Computed values

r²SCAN on r²SCAN+rVV10 geometries predicts that a free-standing Hf0.5Zr0.5O2 slab (parent phase: monoclinic P21/c, orientation: (-111), cation layers: 6) (Hf and Zr in alternate planes, bare, doped with 1 Sr for Hf and 1 O vacancy per 44 Å² cell, dopants in the middle layers) (remark: not checked against measurements) has a solution energy relative to rock-salt SrO and monoclinic HfO2 of 1.611 eV per Sr and a doping-induced change in vacuum-level offset (absolute value) of 0.10 eV.
r²SCAN+rVV10 gives a free-standing (-111) film of 6 cation layers cut from monoclinic (P21/c) ZrO2 (bare, doped with 1 Sr for Zr and 1 O vacancy per 44 Å² cell, dopants in the outermost cation layer) (remark: not checked against measurements) a solution energy relative to rock-salt SrO and monoclinic ZrO2 of -0.874 eV per Sr and a doping-induced shift of the dopant-side vacuum level relative to the far-side vacuum level of -1.25 eV.